Relaxed structures from a DFT study of Sn on Hf's site next to Sn on Hf's site in HfO2 (P21/c)

They can include metastable forms, forms that only their symmetry keeps from distorting, and reference structures, such as a clean host or a free molecule. Many lattices were held, and may come from another functional. Learned potentials proposed many of the starting structures, and made any amorphous part.

A supercell with the defect (46 Hf, 96 O and 2 Sn atoms, charge +1, net moment 1 μB), relaxed in HSE06:
144
Lattice="-4.2489 10.3633 -5.2169 4.2489 10.3633 5.2169 11.0918 -5.1816 -5.2374" pbc="T T T"
Sn 7.771 5.347 -8.883
O 6.197 6.477 -8.008
O 6.662 3.841 -7.731
O 6.635 9.015 -7.726
O 8.48 0.896 -7.063
O 8.515 6.078 -7.055
O 3.382 6.046 -7.045
O 8.489 11.239 -7.047
Hf 5.083 4.953 -6.758
Hf 5.084 10.146 -6.753
Hf 7.307 2.381 -6.311
Hf 2.214 7.526 -6.308
Hf 7.316 7.562 -6.321
O 8.995 -1.687 -6.023
O 3.902 3.453 -6.01
O 9.016 3.479 -6.018
O 3.912 8.636 -6.031
O -1.237 8.741 -6.004
O 9.02 8.66 -6.023
O 10.797 -3.827 -5.451
O 10.845 1.264 -5.351
O 5.746 6.442 -5.372
O 10.865 11.647 -5.362
O 5.742 1.262 -5.341
O 0.626 6.438 -5.343
O 10.859 6.444 -5.348
O 0.643 11.593 -5.337
O 5.741 11.624 -5.345
O 6.213 3.926 -5.117
O 1.123 9.085 -5.118
O 6.218 9.111 -5.118
O -2.176 12 -4.498
O 8.055 1.715 -4.435
O 2.945 6.879 -4.429
O 8.052 6.898 -4.441
O 2.935 12.084 -4.422
O 8.052 12.081 -4.434
Hf 9.745 -2.382 -4.153
Hf 4.662 7.983 -4.154
Hf 9.757 13.178 -4.157
Hf 4.659 2.804 -4.137
Hf 9.769 2.809 -4.149
Hf -0.455 7.984 -4.137
Hf 9.763 7.998 -4.149
Hf -0.456 13.15 -4.129
Hf 4.651 13.17 -4.145
Hf 6.886 0.219 -3.716
Hf 11.984 0.223 -3.696
Hf 1.763 5.393 -3.698
Hf 6.881 5.397 -3.712
Hf 11.982 5.402 -3.712
Hf 1.766 10.578 -3.695
Hf 6.871 10.582 -3.704
Hf 11.984 10.591 -3.72
Hf 6.869 15.758 -3.709
O 8.587 -0.869 -3.421
O 3.471 4.299 -3.411
O 8.588 4.304 -3.418
O -1.616 9.461 -3.377
O 3.474 9.482 -3.428
O 8.584 9.492 -3.413
O 3.47 14.675 -3.413
O 8.577 14.655 -3.411
O 5.297 1.316 -2.726
O 10.425 1.334 -2.732
O 0.196 6.508 -2.731
O 5.308 6.502 -2.745
O 10.414 6.521 -2.742
O 0.197 11.696 -2.727
O 5.307 11.696 -2.739
O 10.416 11.703 -2.743
O 5.314 16.874 -2.735
O 5.808 -1.354 -2.505
O 0.643 3.82 -2.479
O 5.784 3.835 -2.506
O 10.901 3.849 -2.512
O 0.674 9.022 -2.5
O 5.78 9.019 -2.514
O 10.899 9.038 -2.514
O 0.669 14.211 -2.5
O 5.78 14.207 -2.495
O 2.563 0.96 -1.851
O 7.607 0.867 -1.82
O 2.494 6.036 -1.812
O 7.618 6.053 -1.83
O 12.72 6.066 -1.842
O 2.5 11.231 -1.818
O 7.606 11.238 -1.804
O 2.512 16.45 -1.827
Hf 4.211 10.135 -1.554
Hf 4.334 -0.267 -1.525
Hf -0.925 4.983 -1.527
Hf 4.215 4.957 -1.541
Hf 9.335 4.966 -1.542
Hf -0.87 10.141 -1.505
Hf 9.329 10.153 -1.54
Hf -0.892 15.329 -1.529
Hf 4.213 15.329 -1.535
Hf 6.449 2.375 -1.087
Hf 11.559 2.378 -1.096
Hf 1.322 7.546 -1.088
Hf 6.441 7.542 -1.106
Hf 11.543 7.564 -1.103
Hf 1.329 12.741 -1.085
Hf 6.431 12.744 -1.093
Hf 1.332 17.93 -1.093
Sn 1.261 2.482 -1.018
O 3.042 3.438 -0.807
O 8.153 3.469 -0.805
O 13.286 3.466 -0.825
O 3.04 8.632 -0.812
O 8.143 8.653 -0.805
O 3.043 13.827 -0.807
O 4.876 6.427 -0.129
O 9.983 6.441 -0.132
O 4.883 11.604 -0.146
O 5.322 3.908 0.11
O 10.468 3.926 0.102
O 0.233 3.955 0.125
O 0.246 9.105 0.114
O 5.341 9.088 0.089
O 10.454 9.11 0.1
O 0.238 14.303 0.111
O 5.347 14.281 0.119
O 0.228 19.55 0.127
O 2.07 6.888 0.794
O 7.18 6.895 0.78
O 12.292 6.893 0.778
O 2.072 12.081 0.792
O 2.081 17.27 0.774
O 7.176 12.065 0.853
Hf 3.77 7.979 1.073
Hf 8.888 7.985 1.063
Hf 3.781 13.16 1.077
Hf 5.968 10.53 1.449
Hf 6.003 5.398 1.514
O 2.593 4.27 1.813
O 2.617 9.495 1.798
O 7.719 9.484 1.835
O 2.616 14.682 1.801
O 4.475 11.66 2.441
O 4.441 6.519 2.485
O 4.938 9.043 2.719
Hf 3.347 10.178 3.675
